Simulation summary

[r²SCAN molecular dynamics] monolayer MoS2 with an areal density of 2.9 nm⁻² of O substituted on the S sublattice, recoil ejection of MoO2 from the surface, MoO2 (bridging ligands included) given a 19.18 eV kick normal to and out of the surface, 4 Mo-S and 4 O-Mo bonds to the surface, Mo lying 1.66 Å below the top atom, 1.40 nm² lateral cell, 0 K, one MD run: magnetic moment summed over the atomic spheres of the MoO2 at 9.85 fs = 0.00 μB, magnetic moment summed over the atomic spheres of the MoO2 at 23.33 fs = 0.00 μB, magnetic moment summed over the atomic spheres of the MoO2 at 38.95 fs = 0.38 μB, magnetic moment summed over the atomic spheres of the MoO2 at 54.53 fs = 1.83 μB, magnetic moment summed over the atomic spheres of the MoO2 at 75.9 fs = 1.58 μB, magnetic moment summed over the atomic spheres of the MoO2 at 96.1 fs = 1.12 μB